Simulation summary

Calculations on K2CuTe2 [C2/m] with r²SCAN+rVV10 yield an unscreened plasma frequency of 2.23 eV, a root-mean-square Fermi velocity of 4.78 ×10⁵ m/s, a resistivity–mean free path product (ρλ) of 49.0 ×10⁻¹⁶ Ω m², an ω_p,min of 0.18 eV, a highest plasma frequency ω_p in any direction of 3.79 eV and a ρλ along the most favorable axis of 17.0 ×10⁻¹⁶ Ω m².

With r²SCAN+rVV10, we obtain for MgIn5Te8 [C2] an unscreened plasma frequency of 1.62 eV, a root-mean-square Fermi velocity of 3.58 ×10⁵ m/s, a resistivity–mean free path product (ρλ) of 71.1 ×10⁻¹⁶ Ω m², an ω_p,min of 0.92 eV, a highest plasma frequency ω_p in any direction of 1.95 eV and a ρλ along the most favorable axis of 50.7 ×10⁻¹⁶ Ω m².

Calculations on TaRh6Sn [P4/mmm] with DFT-r2SCAN yield an unscreened plasma frequency of 4.62 eV, a root-mean-square Fermi velocity of 4.78 ×10⁵ m/s, a resistivity–mean free path product (ρλ) of 11.6 ×10⁻¹⁶ Ω m², an ω_p,min of 3.99 eV, a highest plasma frequency ω_p in any direction of 4.90 eV and a ρλ along the most favorable axis of 10.4 ×10⁻¹⁶ Ω m².

With DFT-r2SCAN, we obtain for Pd7AgP2 [I4/mmm] an unscreened plasma frequency of 4.19 eV, a root-mean-square Fermi velocity of 4.73 ×10⁵ m/s, a resistivity–mean free path product (ρλ) of 15.3 ×10⁻¹⁶ Ω m², an ω_p,min of 4.06 eV, a highest plasma frequency ω_p in any direction of 4.43 eV and a ρλ along the most favorable axis of 14.9 ×10⁻¹⁶ Ω m².

With r²SCAN+U, we obtain for SrCa7Mn6Ti2O23 [P1] an unscreened plasma frequency of 1.64 eV, a root-mean-square Fermi velocity of 3.95 ×10⁵ m/s, a resistivity–mean free path product (ρλ) of 78.4 ×10⁻¹⁶ Ω m², an ω_p,min of 1.35 eV, a highest plasma frequency ω_p in any direction of 1.97 eV and a ρλ along the most favorable axis of 54.9 ×10⁻¹⁶ Ω m².

With DFT-r2SCAN, we obtain for La5Au2In [I4/mcm] an unscreened plasma frequency of 2.22 eV, a root-mean-square Fermi velocity of 2.46 ×10⁵ m/s, a resistivity–mean free path product (ρλ) of 26.8 ×10⁻¹⁶ Ω m², an ω_p,min of 2.20 eV, a highest plasma frequency ω_p in any direction of 2.23 eV and a ρλ along the most favorable axis of 26.4 ×10⁻¹⁶ Ω m².

Calculations on Sc2AgGa3 [Pmm2] with DFT-r2SCAN yield an unscreened plasma frequency of 4.16 eV, a root-mean-square Fermi velocity of 4.84 ×10⁵ m/s, a resistivity–mean free path product (ρλ) of 14.9 ×10⁻¹⁶ Ω m², an ω_p,min of 3.43 eV, a highest plasma frequency ω_p in any direction of 4.97 eV and a ρλ along the most favorable axis of 11.0 ×10⁻¹⁶ Ω m².

With DFT-r2SCAN, we obtain for PtCu3Zn4 [Pmma] an unscreened plasma frequency of 6.91 eV, a root-mean-square Fermi velocity of 9.14 ×10⁵ m/s, a resistivity–mean free path product (ρλ) of 9.89 ×10⁻¹⁶ Ω m², an ω_p,min of 6.55 eV, a highest plasma frequency ω_p in any direction of 7.33 eV and a ρλ along the most favorable axis of 9.19 ×10⁻¹⁶ Ω m².

Calculations on ScCoPdSn [F-43m] with DFT-r2SCAN yield an unscreened plasma frequency of 3.04 eV, a root-mean-square Fermi velocity of 3.94 ×10⁵ m/s and a resistivity–mean free path product (ρλ) of 22.1 ×10⁻¹⁶ Ω m².

With DFT-r2SCAN, we obtain for Sc6Ge2AsTe3 [C2/m] an unscreened plasma frequency of 2.88 eV, a root-mean-square Fermi velocity of 5.56 ×10⁵ m/s, a resistivity–mean free path product (ρλ) of 33.6 ×10⁻¹⁶ Ω m², an ω_p,min of 2.49 eV, a highest plasma frequency ω_p in any direction of 3.13 eV and a ρλ along the most favorable axis of 29.0 ×10⁻¹⁶ Ω m².

Calculations on MgNiGa [Imma] with DFT-r2SCAN yield an unscreened plasma frequency of 4.80 eV, a root-mean-square Fermi velocity of 6.53 ×10⁵ m/s, a resistivity–mean free path product (ρλ) of 15.1 ×10⁻¹⁶ Ω m², an ω_p,min of 3.68 eV, a highest plasma frequency ω_p in any direction of 5.78 eV and a ρλ along the most favorable axis of 11.0 ×10⁻¹⁶ Ω m².

Calculations on Ba6ZnGa3 [P2_1/m] with DFT-r2SCAN yield an unscreened plasma frequency of 1.41 eV, a root-mean-square Fermi velocity of 2.08 ×10⁵ m/s, a resistivity–mean free path product (ρλ) of 56.0 ×10⁻¹⁶ Ω m², an ω_p,min of 1.13 eV, a highest plasma frequency ω_p in any direction of 1.57 eV and a ρλ along the most favorable axis of 47.3 ×10⁻¹⁶ Ω m².